First-principles data

a trigonal Li3CeSb2(10-10) slab [P-3m1, no. 164] (11.8 Å thin film) was studied in GGA-PBEsol, where its work function equals 3.5 eV. Within GGA-PBEsol, Br substituting for Se (site 5 of 5) in Hg6SSe5 [P1] (1 in 10) is found to have a substitution energy of -0.2 eV. a tetragonal CrFe3Ir4(100) slab [I4/mmm, no. 139] (7.5 Å thin film) was studied in r²SCAN (remark: doubtful), where its largest local magnetic moment (spin contribution) equals 3.164 μ_B. A neutral Pt vacancy defect (next to 4 Ni and 8 Pt) in tetragonal CrPt6Ni [P4/mmm, no. 123] (periodic cell with 32 atoms) was studied in r²SCAN (remark: doubtful: the cells may be in different spin or electronic states, so their differences needn't come from the stated change), where its N(E) within ~0.4 eV of EF equals 1.113 states/eV per atom and its spin polarisation near the Fermi level equals 10.31 %. Within HSE, an orthorhombic NaCaClBr2(100) slab [Cmcm, no. 63] (4.1 Å thin film) is found to have a theoretical E_gap of 5.1 eV. Within r2SCAN+D3(BJ), a hexagonal Mg3Y3Rh2Zn(10-10) slab [P-62m, no. 189] (6.4 Å thin film) is found to have a theoretical E_gap of 0.0 eV. Within r²SCAN, a Bi-for-Si substitution in monoclinic KLaSiSe4 [P21, no. 4] (1 out of 4) is found to have a substitution energy of 2.6 eV. A neutral Cs vacancy in Cs2ReFBr5 [I4mm] (36-atom cell, from the pure elements) was studied in mBEEF (remark: not the ground state; doubtful: it includes the strain energy of another functional's geometry), where its energy of formation equals 4.6 eV. monoclinic Nb2CrFe2Ru [C2/m, no. 12] was studied in r²SCAN (remark: doubtful: it includes the strain energy of another functional's geometry), where its heat of formation equals 0.0 eV atom⁻¹. Within WC, the (110) surface of TaW2Mo [P4mm] (4.5 Å film) is found to have a N(E) within ~0.2 eV of EF of 1.185 states/eV per atom. A neutral interstitial N atom in trigonal PdBiSe [P3m1, no. 156] (periodic cell with 27 atoms) was studied in r²SCAN, where its maximum host-atom displacement equals 1.494 Å. Within GGA-PBEsol, a (001)-oriented film of MgIn8 (≈10 Å thick, In → Al substitution at the outermost In sites) (remark: doubtful) is found to have a N(E) within ~0.2 eV of EF of 0.379 states/eV per atom.